## hexagonal Ga₃HgAgBa [P6₃/mmc]
r2SCAN-L results
remark: doubtful: it includes the strain energy of another functional's geometry
alloy formation enthalpy from the P6/mmm parent compounds BaAg₂Ga₃ and BaHg₂Ga₃: 2.748 meV atom⁻¹